| formula | space group | method | remark | ionization energy [eV] |
|---|---|---|---|---|
| K7SrAl8O15N(01-1) slab | P-1 | r2SCAN meta-GGA | - | 2.99 |
| barium iron tantalate(100) slab | Fm-3m | r²SCAN+U | - | 4.15 |
| SmMoN3(11-20) slab | R3c | r2SCAN meta-GGA | 4f levels left out | 5.63 |
| monoclinic GaAlO3(100) slab | - | r2SCAN meta-GGA | - | 7.11 |